First-principles data

DD-RSH-CAM predicts that Li on Hg's site in HgCd2Se3 (Cc) (remark: further charges may be stable) has an E(+/-) - E_VBM of 0.15 eV and an E_CBM - E(+/-) of 1.12 eV.
DD-RSH-CAM gives an O vacancy defect (VO) in columbite Nb2MgO6 (crystallographic site 8d, x/a = 0.08, y/b = 0.12, z/c = 0.59) (remark: further charges may be stable) an E(2+/+) - E_VBM of 4.22 eV, an E_CBM - E(2+/+) of 2.31 eV, an E(+/0) - E_VBM of 4.86 eV, an E_CBM - E(+/0) of 1.68 eV, an E(0/-) - E_VBM of 4.89 eV and an E_CBM - E(0/-) of 1.64 eV.
r2SCAN predicts that a Mg-for-Si substitution (MgSi) in β-Si3N4 has an E(0/-) - E_VBM of 0.28 eV and an E(-/2-) - E_VBM of 0.91 eV.
r²SCAN+rVV10 with HSE06 band edges predicts that antisite N on the I sublattice (NI) in FeOCl-type TiNI (remark: further charges may be stable) has an E(0/2-) - E_VBM of 0.28 eV and an E_CBM - E(0/2-) of 0.26 eV.
r²SCAN with HSE06 band edges gives Li on Zn's site in MgHgZn2S4 (I-42m) an E(+/0) - E_VBM of 0.25 eV, an E_CBM - E(+/0) of 2.43 eV, an E(0/-) - E_VBM of 0.33 eV and an E_CBM - E(0/-) of 2.35 eV.
r2SCAN predicts that a H–vacancy defect pair (H(i)–Vac(N)) in wurtzite GaN (remark: the atom fills the vacancy) has an E(2+/0) - E_VBM of 1.67 eV.
DD-RSH-CAM gives a Cl-for-O substitution (ClO) in CuLiO (I4/mmm) an E(+/0) - E_VBM of 1.43 eV, an E_CBM - E(+/0) of 1.66 eV, an E(0/-) - E_VBM of 2.54 eV and an E_CBM - E(0/-) of 0.55 eV.
PBE0 gives a Zr–S defect pair (ZrHf–SO) in monoclinic HfO2 (remark: S_O–Zr_Hf(+6) has rearranged away from the named sites; S_O–Zr_Hf(+6) may not be converged) an E(6+/4+) - E_VBM of 1.31 eV.
HSE06 predicts that a S-for-O substitution (SO) in Bi2O3 (P2_1/c) (Wyckoff 4e, x = 0.07, y = 0.13, z = 0.82) has an E(3+/2+) - E_VBM of 0.78 eV, an E_CBM - E(3+/2+) of 2.56 eV, an E(2+/0) - E_VBM of 0.97 eV and an E_CBM - E(2+/0) of 2.36 eV.
HSE06 gives a Sn vacancy defect (VSn) in SnTiO4 (Cm) (2a (0.68, 0, 0.65)) an E(+/0) - E_VBM of 1.31 eV, an E_CBM - E(+/0) of 2.36 eV, an E(0/-) - E_VBM of 1.31 eV and an E_CBM - E(0/-) of 2.36 eV.
r²SCAN with HSE06 band edges predicts that a Cl-for-O substitution (ClO) in AlGa3O6 (P-1) (2i site at (0.23, 0.33, 0.39)) has an E(+/0) - E_VBM of 4.59 eV and an E_CBM - E(+/0) of 0.04 eV.
HSE06 predicts that F on S's site in La3CuO2S3 (Pnma) (site 4c at 0.09 0.25 0.43) has an E(+/0) - E_VBM of 1.80 eV and an E_CBM - E(+/0) of 0.03 eV.
r²SCAN with HSE06 band edges predicts that an O self-interstitial (O(i)) in β-MoMgO4 (remark: further charges may be stable) has an E(2+/+) - E_VBM of 0.36 eV, an E_CBM - E(2+/+) of 4.84 eV, an E(+/0) - E_VBM of 1.67 eV, an E_CBM - E(+/0) of 3.53 eV, an E(0/2-) - E_VBM of 3.04 eV and an E_CBM - E(0/2-) of 2.16 eV.
HSE06 gives a Ta-for-W substitution (TaW) in tetragonal WBaO4 (remark: further charges may be stable) an E(+/-) - E_VBM of 1.61 eV and an E_CBM - E(+/-) of 4.71 eV.
DD-RSH-CAM predicts that a F-for-S substitution (FS) in In2S3 (I4_1/amd) (16h site at (0, 0.01, 0.08)) (remark: further charges may be stable) has an E(+/0) - E_VBM of 2.23 eV and an E_CBM - E(+/0) of 0.02 eV.
HSE06 predicts that an Al vacancy defect (VAl) in AlMg2AgTe4 (I-42m) has an E(0/2-) - E_VBM of 1.31 eV, an E_CBM - E(0/2-) of 1.36 eV, an E(2-/3-) - E_VBM of 1.75 eV and an E_CBM - E(2-/3-) of 0.93 eV.